Computed values

## non-crystalline In–Ga–Zn oxide with [In]:[Ga]:[Zn] = 1:1:2, Ga atom (bonded to 4 O; 3.60 Å from the defect) at an O vacancy holding one H (charge +1; as H on metal; the missing O was bonded to 1 In, 1 Ga and 2 Zn; nearest metals Zn at 1.9 Å, Zn at 1.9 Å, In at 2.3 Å, Ga at 2.9 Å and Ga at 3.6 Å)
r²SCAN results
remark: such values missed their lab check; a learned potential made the glass
⁷¹Ga quadrupolar coupling constant C_Q: -18.0 MHz
ηQ: 0.59

## polycrystalline fcc Ir interconnect line with a 0.5 nm nonconducting liner, AR = 2 (depth/width), T = 295 K, fully diffuse walls (p = 0), grain size equal to line width
r²SCAN + a Boltzmann-Landauer line model results
remark: not checked against measurements; some of the line model's inputs missed their lab checks; the comparison may favor copper; the functionals differ widely on the bulk resistivity
resistance ratio to a Cu line with a 2 nm liner in a 10 nm wide trench: 0.754
resistance ratio to a Cu line with a 2 nm liner in a 20 nm wide trench: 1.32
resistance ratio to a Cu line with a 2 nm liner in a 50 nm wide trench: 1.94

## 4H-SiC (space group P63mc), Al on C's site, 4H polytype, hexagonal (h) C site, charge +1, 2 unpaired electrons, no free-carrier scattering, 1e20 defects/cm³, averaged over directions
r²SCAN + T-matrix and Boltzmann transport results
remark: this method missed its lab check on dopants that give free carriers; leaves out scattering by the defect's spin or reorientation
lattice thermal conductivity at 300 K with defect scattering from the mass difference only: 373 W/mK

## bare copper(111), reaction [C2H3O2]* + MoCl5 → Cl* + [C2H3O2]MoCl4* at a full inhibitor layer of acetic acid (bound by AcOH → C2H3O2* + ½ H2; 6.7 per nm²), 1.48 nm² supercell
r²SCAN+rVV10 results
remark: not checked against measurements
final-state energy with products adsorbed, relative to reactants at infinite separation: -1.23 eV

## hydroxylated α-Al2O3(0001) surface (15.3 bridging OH nm⁻²), reaction O-HfCl3* + H2O → O-HfCl2(OH)* + HCl (co-reactant's ligand exchange; following O-H* + HfCl4 → O-HfCl3* + HCl; the grafted Hf is bonded to one O and two OH of the surface), 1.37 nm² surface cell
transition-state theory on r²SCAN+rVV10 results
remark: this method missed its lab check on barriers; the products lie above the transition state
log10 k (s⁻¹) for barrier crossing from the adsorbed state, 300 °C: 7.9
log10 k (s⁻¹) for barrier crossing from the adsorbed state, 400 °C: 8.7

## reaction HfCl2Br2(g) + e⁻ → HfClBr2⁺(g) + Cl(g) + 2e⁻
PBE0-D3(BJ)//ωB97X-D3(BJ) results
remark: not checked against measurements
thermochemical threshold at 0 K: 12.79 eV

## hexagonal GaN, W interstitial, most favourable atomic arrangement for each defect charge
HSE06 results
remark: not checked against measurements
ΔE_form at ε_vol = -1.5% (hydrostatic), q = +2, EF at VBM: 431 meV
ΔE_form at ε_vol = +1.5% (hydrostatic), q = +2, EF at VBM: -416 meV
strain-induced shift in formation energy under -2% in-plane biaxial strain on (001), q = +2, EF = E_VBM: 602 meV
strain-induced shift in formation energy under +2% in-plane biaxial strain on (001), q = +2, EF = E_VBM: -341 meV
E_form(ε = -1%) − E_form(ε = 0), uniaxial σ ∥ [100], q = +2, EF = EV, lowest-energy orientation: 160 meV
E_form(ε = +1%) − E_form(ε = 0), uniaxial σ ∥ [100], q = +2, EF = EV, lowest-energy orientation: -64 meV

## CHNH(ads) → CH(ads) + NH(ads) on Ru(10-11)
r²SCAN+rVV10//rev-vdW-DF2 results
remark: not checked against measurements
reaction energy relative to isolated adsorbed species, without coadsorbate interactions: -1.30 eV

## gaseous SiF3(OCH2CF3), name: trifluoro(2,2,2-trifluoroethoxy)silane
ωB97X-D3(BJ) results
Hirshfeld charge q(Si): 0.65 e
net Hirshfeld charge on each monatomic F ligand of the central Si: -0.18 e
Hirshfeld charge on the 2,2,2-trifluoroethoxo ligand: -0.11 e

## gas-phase reaction Ge(allyl)Cl3 → GeCl3 + allyl
a collision-limit estimate on ωB97M-V//PBE0-D3(BJ) results
remark: not checked against measurements
log₁₀ of the upper-bound high-pressure-limit rate coefficient in s⁻¹ at 200 °C: -9.7
log₁₀ of the upper-bound high-pressure-limit rate coefficient in s⁻¹ at 300 °C: -4.7
log₁₀ of the upper-bound high-pressure-limit rate coefficient in s⁻¹ at 400 °C: -1.2

## C15 Ni2Sc, geometry optimized at the r²SCAN level
r²SCAN + Boltzmann transport with a constant mean free path results
remark: this method missed its lab check; the bands' parts of the mean Hall coefficient nearly cancel, so unequal scattering could change even its sign
ordinary RH at 295 K (low-field limit, negative if electron-like): 0.517 ×10⁻¹⁰ m³/C

## N2OSi2 (space group Cmc21), Zn-on-Si substitution, overall spin moment 1 μB when the defect charge is -1, 0 μB when it is -2
HISS results
remark: from an extrapolated curve; such barriers missed their lab check, and real ones can be far lower
classical barrier to hole trapping by the defect in charge state -2, from configuration-coordinate curves: 0.58 eV